First-principles data

crystal; symmetry; system; theory; remark; result
Y3IrCuNiAl3; P-62c; -; r²SCAN; -; volume per atom 18.9 Å³/atom
Y3Au2Ag3; P-62m; -; r²SCAN; -; electronic density of states near the Fermi level (within about 0.2 eV) 0.558 states/eV per atom
ordered InP0.8Sb0.2; I-4m2; -1.5% [001] uniaxial strain; GFN1-xTB (tight binding); -; volume per atom 27.9 Å³/atom
Zr5PtFe4; P4/mmm; AFM, alternating (100) planes; GGA-PBEsol; -; net magnetization 0.00 μ_B/atom
PuO; R-3m; +1.6% [1-100] uniaxial strain; r²SCAN; doubtful: so small a gap may close between the k-points; calculated band-gap energy 0.02 eV
Ti2Fe; I4/mmm; -; r²SCAN; -; formation energy per atom -0.10 eV/atom
W3GeSi5; I4mm; -; r²SCAN; -; electronic density of states near the Fermi level (within about 0.2 eV) 0.079 states/eV per atom
FePb2SeTe2; C2/m; -; TM; -; max. atomic spin moment ms 3.042 Bohr magnetons
Ca2IrRhZn4; Amm2; -; HSE; -; volume per atom 19.5 Å³/atom
NbMo3Co3; P-6m2; -; r²SCAN; -; electronic density of states near the Fermi level (within about 0.2 eV) 0.910 states/eV per atom
ordered Sr0.25Ca0.75Au; P3m1; -; GGA-PBEsol; -; lowest zone-centre optic mode frequency (negative when imaginary) 29.27 1/cm
MgZrCoIn; F-43m; -; GGA-PBEsol; -; volume per atom 16.6 Å³/atom
C32H30O8S2; P-1; -; PET-OMAD-S+D3(BJ) (machine-learned potential); -; lowest zone-centre optic mode frequency (negative when imaginary) 24.77 1/cm
C10H10AgN2S8; P-1; -; HSE06+D3(BJ); -; volume per atom 13.0 Å³/atom
LiAgSr2Te2F2; P-4m2; -; PET-MAD-S 1.6 (machine-learned potential); -; bulk modulus K 48 GPa
Ti2S2SeTe; Pm; -; rVV10; -; electronic density of states near the Fermi level (within about 0.2 eV) 0.666 states/eV per atom
BeHg4S5; P3m1; -; PET-OMAD-S (machine-learned potential); -; "C44 16.21 GPa; νH 0.390; isotropic aggregate VP 3.362 km/s; aggregate shear-wave velocity VS 1.430 km/s; Debye temperature from elastic wave velocities 169.3 K"
Sr2RhZn; Amm2; -; r²SCAN; -; "ρ_calc 5.034 g/cc; average nearest-neighbour interatomic distance 2.829 Å; lattice constant a 4.372 Å; unit cell dimension b 4.524 Å; cell length c 11.46 Å; minimum distance from Rh to any other atom 2.498 Å"
Ti3GeN2; P63/mmc; -1.5% biaxial strain in the (11-20) plane; r²SCAN; -; lattice strain perpendicular to the (11-20) planes 1.123 %
In2Al2Se3Te; Pm; -; SevenNet-l3i5+D3(BJ) (machine-learned potential); -; volume per atom 28.4 Å³/atom
C14H16Cu2N8S4; P-1; external pressure of 0.5 GPa; r2SCAN+D3(BJ); -; net magnetization 0.05 μ_B/atom
Hf3Sn; P63/mmc; -; vdW-DF-cx; doubtful: it includes the strain energy of another functional's geometry; formation energy per atom -0.27 eV/atom
Y4OTe5; C2/m; -; r²SCAN; doubtful: it relaxed to a cell whose proportions differ from the given one's by over 8%; mh* (harmonic average over directions) 0.353 m0
Y4AuCd; P4/mmm; -; SCAN+rVV10; -; formation energy per atom -0.50 eV/atom
VCd3; Pm-3m; -; GGA-PBEsol; without LO-TO splitting; top zone-centre optical mode 184 1/cm
Sc4STe5; C2/m; -; MACE-MPA-0 (machine-learned potential); -; formation energy per atom -1.28 eV/atom
Cd2LaPt; Cmcm; -; r2SCAN+SOC; -; electronic density of states near the Fermi level (within about 0.2 eV) 0.396 states/eV per atom
TaPt3; Pmmn; -; HSE; -; "electronic density of states near the Fermi level (within about 0.4 eV) 0.389 states/eV per atom; isotropic shear modulus μ (Hill approximation) 98.03 GPa; aggregate Young's modulus Y (VRH) 264.2 GPa; νH 0.348; isotropic aggregate VP 4.519 km/s; aggregate shear-wave velocity VS 2.184 km/s"
Al3O; P6322; -; MS0; -; electronic density of states near the Fermi level (within about 0.2 eV) 0.277 states/eV per atom
Ti5Ir6Cu; Immm; -; MACE-MPA-0 (machine-learned potential); -; volume per atom 14.7 Å³/atom
ordered ZnP0.5As1.5; Cmc21; -; PET-OMAD-S (machine-learned potential); -; volume per atom 21.4 Å³/atom
C7H7ClO4; P-1; external pressure of 0.5 GPa; rVV10; -; lowest zone-centre optic mode frequency (negative when imaginary) 44.44 1/cm